We ran PBE0-D3(BJ)/SMD//B3LYP-D4 with no outer waters on the aqueous conversion of [In(C6H5O7)(OH)(H2O)2]⁻ (distorted octahedral, singlet, ligand bound by 1 alcohol OH and 2 carboxyl O, protonated at coordinated alcohol O) to [In(C6H5O7)(OH)(H2O)]⁻ (trigonal bipyramidal, singlet, ligand bound by 1 alcohol O and 2 carboxyl O, protonated at carboxyl O) (balanced by liquid water; ligand, in any protonation state: citrate) (remark: not checked against measurements) and found that its Gibbs energy change under standard-state conditions at 25 °C is 10.3 kJ/mol.
When the aqueous conversion of [Bi(C2O4)(H2O)6]⁺ (square antiprismatic, singlet, ligand bound by 2 carboxyl O) to [Bi(C2O4)(H2O)5]⁺ (pentagonal bipyramidal, singlet, ligand bound by 2 carboxyl O) (balanced by liquid water; ligand, in any protonation state: oxalate) is calculated with r²SCAN-D4/SMD//B3LYP-D4 with no outer waters (remark: not checked against measurements), the Gibbs energy change under standard-state conditions at 25 °C is -2.1 kJ/mol.
When the aqueous conversion of [NbO(C3H2O4)(OH)2(H2O)]⁻ (distorted octahedral, singlet, ligand bound by 2 carboxyl O) to [NbO(C3H2O4)(OH)2]⁻ (square pyramidal, singlet, ligand bound by 2 carboxyl O) (balanced by liquid water; ligand, in any protonation state: malonate) is calculated with PBE0-D3(BJ)/SMD//B3LYP-D4 with no outer waters (remark: not checked against measurements), the Gibbs energy change under standard-state conditions at 25 °C is 0.5 kJ/mol.
When the aqueous conversion of [Ti(C6H7O7)(OH)(H2O)3]²⁺ (distorted octahedral, singlet, ligand bound by 1 alcohol O and 1 carboxyl O, protonated at carboxyl O ×3) to [Ti(C6H8O7)(OH)2(H2O)3]²⁺ (octahedral, singlet, ligand bound by 1 carboxyl O, protonated at alcohol O and carboxyl O ×3) (balanced by liquid water; ligand, in any protonation state: citrate) is calculated with ωB97M-V/SMD//B3LYP-D4 with no outer waters (remark: not checked against measurements), the Gibbs energy change under standard-state conditions at 25 °C is 33.3 kJ/mol.